Simulation summary

Formula; Symmetry; Method; Interband ε2 (3 eV); Interband ε2 (5 eV)
hexagonal Tb₅Ge₃C; P6₃/mcm; r2SCAN; 11; 10